[r2SCANh] Sr2SiS4 [P2_1/m]: formation energy = -1.8 eV/atom
[PBE] NiSc2Si2 [P4/mbm]: formation energy = -0.8 eV/atom
[r2SCAN+U] CrRbF5 [P4/m]: formation energy = -2.9 eV/atom
[r2SCAN+rVV10] BeKAs [P6_3/mmc]: formation energy = -0.5 eV/atom
[PBEsol] Mo2W2N3 [R3m]: formation energy = -0.4 eV/atom
[r2SCAN+rVV10] Cu3Cs6Cl10 [Fmmm]: formation energy = -1.7 eV/atom
[r2SCAN+U] MnV2O6 (manganese metavanadate) [C2]: formation energy = -2.3 eV/atom [lab value: MnV2O6 (C2/m): formation enthalpy = -477.9 kcal/mol (powder, 298.15 K, from the elements, solution calorimetry)]
[r2SCAN+rVV10] Rb3AsSe4 [I-43m]: formation energy = -1.0 eV/atom
[PBE] La2SbO2 [I4/mmm]: formation energy = -2.7 eV/atom
[r2SCAN] LiRhPtZn [F-43m]: formation energy = -0.5 eV/atom
[r2SCAN+rVV10] Gd(OH)2Br [P21/m]: formation energy = -2.2 eV/atom
[r2SCAN+U+rVV10] Mn2O3 [C2/c]: formation energy = -2.0 eV/atom [lab value: Mn2O3 (phase not stated): formation enthalpy = -959.8 kJ/mol (298 K)]